Computed values

Compound & Case & Method & Remark & Solute-induced increase in specific grain boundary resistance [fΩ m²] & RA [fΩ m²] & Average reflection probability R [%] & Landauer G/A [×10¹⁵ S/m²] \\
\hline
Zn-decorated (001) Σ5 twist GB in BCC Mo & dopant on Mo site, 2.01 dopant atoms/nm² & LAK + Landauer transport & the same calculation in r2SCAN missed its lab check on pure metals' clean boundaries; may not be converged & 0.080 & 1.27 & 60.3 & 0.4741 \\
cobalt-containing Σ = 3 (112)[1-10] symmetrical tilt boundary in face-centred cubic Ir & dopant on Ir site, 2.76 dopant atoms/nm² & r2SCAN + Landauer transport & this method missed its lab check on pure metals' clean boundaries; the functionals differ widely on the added resistance; what a magnetic solute adds depends strongly on the functional; the functionals differ on the solute's moment; may not be converged & 0.116 & 0.691 & 58.0 & 0.8397 \\